formula  symmetry  system  method  result
β-Si3N4  P63/m  Cr-for-Si substitution, charge -1, spin 3/2, about Cs symmetry, nucleus: N with 2 Si at 1.68 Å and 1 Cr at 1.89 Å, 1.89 Å from the atom with the most spin  PBEsol on HSE06 geometries  isotropic ¹⁴N hyperfine coupling a -4.01 MHz; axial ¹⁴N hyperfine coupling b (A∥ = a + 2b) 0.79 MHz; quadrupole coupling eQVzz/h of ¹⁴N -1.71 MHz; net spin on the atom (in its Voronoi cell) 0.047 electrons
wurtzite GaN  P63mc  missing N atom neighboring a Fe-for-Ga substitution, charge 0, spin 2, about Cs symmetry, nucleus: N with 3 Ga at 1.91 to 1.94 Å and 1 Fe at 2.02 Å, 2.02 Å from the atom with the most spin, mean of 2 alike  hybrid DFT (HSE06)  isotropic ¹⁴N hyperfine coupling a 2.87 MHz; axial ¹⁴N hyperfine coupling b (A∥ = a + 2b) 0.54 MHz; quadrupole coupling eQVzz/h of ¹⁴N -0.93 MHz; field-gradient asymmetry η 0.05; net spin on the atom (in its Voronoi cell) 0.061 electrons; net s spin on the atom (in its PAW sphere) 0.004 electrons
Si2N2O  Cmc21  missing Si atom neighboring a F-for-O substitution, charge -1, spin 1, about C1 symmetry, nucleus: N with 2 Si at 1.69 to 1.71 Å, 3.04 Å from the atom with the most spin  hybrid DFT (HSE06)  isotropic ¹⁴N hyperfine coupling a 20.9 MHz; axial ¹⁴N hyperfine coupling b (A∥ = a + 2b) 17.7 MHz; quadrupole coupling eQVzz/h of ¹⁴N 4.87 MHz; field-gradient asymmetry η 0.61; net spin on the atom (in its Voronoi cell) 0.778 electrons; net s spin on the atom (in its PAW sphere) 0.024 electrons
wurtzite AlN  -  missing N atom neighboring an O-for-N substitution, charge -1, spin 1/2, about Cs symmetry, nucleus: N with 4 Al at 1.86 to 1.91 Å, 3.46 Å from the atom with the most spin, mean of 2 alike  DD-PBE0 on HSE06 geometries  isotropic ¹⁴N hyperfine coupling a 23.2 MHz; axial ¹⁴N hyperfine coupling b (A∥ = a + 2b) 2.42 MHz; quadrupole coupling eQVzz/h of ¹⁴N 0.21 MHz; net spin on the atom (in its Voronoi cell) 0.055 electrons